First-principles data

At the r2SCAN+rVV10 level, a ferroelectric Pca2_1 Hf0.5Zr0.5O2(001) film sandwiched between Mo(110) electrodes under short-circuit conditions (t = 8 cation planes, ordered alloy, bcc Mo lattice-matched to the film by strain, abrupt single-domain model, P counted from cubic fluorite and pointing bottom to top, interstitial H between planes 7 and 8 (cation planes, from the bottom), one per 79 Å² of interface, uncharged cell) (remark: not checked against measurements) shows an incorporation energy of the added H relative to H2 at 0 K, uncorrected of 0.02 eV, an electron donation from the defect to the bottom electrode (BE) atoms by Bader partitioning of -0.07, a defect-induced change in total Bader electron population of the top electrode's host atoms of -0.18 and a Bader charge of the added H of -0.59 e.